Calculated properties

When an O atom (neighbours In at 2.10 Å (which has 6 O), In at 2.17 Å (7 O), In at 2.26 Å (6 O), In at 2.58 Å (6 O)) in amorphous phase of In-Ga-Zn-O with 10:1:1 cation stoichiometry (quenched, defect-free, sample ID 2, 1 eV broadening applied, energy calibrant: measured ZnO peak) is calculated with r²SCAN with a full core hole (remark: not checked against measurements; a learned potential made the glass), the cross section at the 1st of 2 maxima in the O K-edge NEXAFS spectrum is 1.22 Mb and the σ_peak (O K-edge, 2nd of 2 peaks) is 0.73 Mb.

We ran r²SCAN ΔSCF on r²SCAN+rVV10 geometries on an F atom (bonded to B, and to Mo of the surface) of intact adsorbed BF3 on O-covered Mo(110) (0.50 ML, threefold sites, 2×1) (areal coverage of 0.89 per square nanometer) (remark: not checked against measurements) and found that its F 1s core-level shift (CLS) from F bound to B in gas-phase BF3 after conversion to the vacuum scale by adding the adsorbate-free surface's work function is -4.24 eV, its F 1s binding-energy shift excluding final-state relaxation, relative to F bound to B in gaseous BF3 and aligned to the vacuum level by adding the adsorbate-free work function is -0.52 eV and its final-state relaxation contribution to the F 1s chemical shift from fluorine bonded to boron in the free BF3 molecule, vacuum-referenced by adding the adsorbate-free surface's work function is -3.72 eV.

When the reaction HfCl4 → HfCl3* + Cl* at a full inhibitor layer of dichlorodimethylsilane (bound by SiMe2Cl2 → SiC2H6* + 2 Cl*; 2.0 per nm²) on bare W(110) (1.48 nm² cell) is calculated with optB88-vdW//r²SCAN+rVV10 (remark: not checked against measurements; the inhibitors move aside, over an unknown barrier), the final-state energy with products adsorbed, relative to reactants at infinite separation is -0.85 eV.

We ran r²SCAN on about 15 Å of melt-quenched TiN sandwiched between fcc Ir(111) contacts (lowest-energy of 3 small samples, listed bottom to top, close-packed rows parallel, both leads aligned) (remark: a learned potential made the glass) and found that its σ_Bader(Ir, bottom) is -6.2 e/nm², its net Bader charge per unit area of the TiN is 10.5 e/nm² and its net Bader charge of the upper Ir normalised to interface area is -4.3 e/nm².

When an O atom (bonded to 3 Ga at 1.82 to 2.28 Å) in Ga2O3 in the amorphous phase (pristine, quenched model 3) is calculated with LAK on r²SCAN geometries (remark: such values missed their lab check; a learned potential made the glass), the ¹⁷O NMR quadrupolar coupling parameter C_Q is 4.59 MHz.

When CH3C(CH2)CH3(a) → CH3C(CH)CH3(a) + H(a) on the Ru(10-11) facet is calculated with optB88-vdW//rev-vdW-DF2 (remark: the same calculation in rev-vdW-DF2 missed its lab check), the activation energy (Ea) relative to the adsorbed reactant state is 0.39 eV and the transition-state energy relative to the gas-phase reactant is -1.09 eV.

We ran one-shot HSE06 on r²SCAN+rVV10 orbitals and geometries on a free-standing (001) slab of monoclinic (P21/c) ZrO2 with 6 cation layers (pristine surfaces, ε_biaxial = +1.5%) (remark: not checked against measurements) and found that its surface energy (mean of both faces, relative to the equally strained crystal) is 1.50 J/m², its relative energy (unstrained monoclinic P21/c bulk taken as zero) is 458.1 meV per cation and its bulk energy change from the unstrained monoclinic (P21/c) phase to the parent crystal at the slab's strain is 25.7 meV per cation.

We ran r²SCAN on H_i in rutile SnO2 (at the global minimum of its migration energy profile) (remark: not checked against measurements) and found that its lowest principal value of the elastic dipole tensor for q = +1, EF = E_VBM (positive = expansive) is -2.8 eV, its middle eigenvalue of the elastic dipole tensor, charge state +1, EF at the valence band maximum (positive for lattice expansion) is 2.9 eV and its largest elastic dipole eigenvalue at charge +1, Fermi energy at the valence-band maximum (positive if the lattice expands) is 7.9 eV.

We ran rev-vdW-DF2 on the reaction Rh(Me-amd)(CO)2* → Rh(CO)2* + Me-amd* on Al/Rh-terminated RhAl(110) (Me-amd: N,N'-dimethylacetamidinate) (remark: this method puts whole depositions too far uphill) and found that its surface reaction energy ΔE, each adsorbate in its own cell is -0.73 eV.

We ran r²SCAN+rVV10//rev-vdW-DF2 on RhO(MeCp) adsorbed on Rh(111) (remark: the same calculation in rev-vdW-DF2 missed its lab check; the slab's lower magnetic state isn't used) and found that its formation energy relative to Rh(s), CH4(g), H2O(g) and H2(g) is 6.47 eV.

When L12 Al3Lu(111) under a thin melt-quenched SiO2 layer (40×10¹⁴ atoms/cm² in the layer, 2-sample average, 120 Å² lateral cell) is calculated with PBEsol + Boltzmann transport (remark: the same calculation in r2SCAN missed its lab check on pure metals; a learned potential made the layer), the degree of diffuse electron scattering, 1 - p (0 when purely specular) is 0.805 and the Δρ·d per surface, thick-film limit is 17.05 μΩ cm nm.

We ran ωB97M-V//r²SCAN+rVV10 on SiMe2(NMe2)2 adsorbed on β-Si3N4(0001) with 6.0 NH2 and 6.0 NH per nm² (intact molecule, surface coverage 0.67 nm^-2) (remark: not checked against measurements) and found that its E_ads (negative for stable adsorption) is -0.64 eV.

We ran HSE06 on Cr-doped monoclinic Hf0.5Zr0.5O2 (P21/c) with Cr on 12.5% of cation sites and charge-compensating vacancies on 3.12% of O sites (stress-free, Hf14Zr14Cr4O62 SQS supercell, one configuration) (remark: not checked against measurements) and found that its average ion-clamped dielectric constant ε∞ is 4.43.

We ran HSE06 on interstitial H in amorphous In-Ga oxide (In:Ga = 1:1) (remark: a learned potential made the glass; not checked against measurements; only 9 of 32 sites gave a value; in r2SCAN it would probably ionise first at some sites; a larger cell would probably lower r2SCAN's barrier at some sites) and found that its std. dev. over sites of the lowest single-hop barrier, H from metal to hydroxyl, charge -1 is 0.43 eV.

When the band of the antisymmetric C-H stretch of CH3 bonded to O (4 modes per cell) at the reacting site after the step O-H* + SiPh(OMe)3 → O-SiPh(OMe)2* + MeOH on α-cristobalite SiO2(101) surface with 4.9 single silanol groups per nm² (1.6 nm² supercell) is calculated with r²SCAN+rVV10 (remark: not checked against measurements; the product may have lower forms), the absolute IR intensity A per cell (E-field perpendicular to the surface) is 16 km/mol.

When monoclinic Hf0.25Zr0.75O2 (P21/c) alloyed with Ge at 6.25% of the metal sites (stress-free, Zr23Hf7Ge2O64 SQS supercell, one configuration) is calculated with HSE06 on r²SCAN+rVV10 geometries (remark: not checked against measurements), the highest occupied energy level vs. that of the polar Pca2_1 polymorph, aligned on the anions is 0.03 eV and the CBM position referenced to the CBM of the polar Pca21 phase, using anion alignment is -0.24 eV.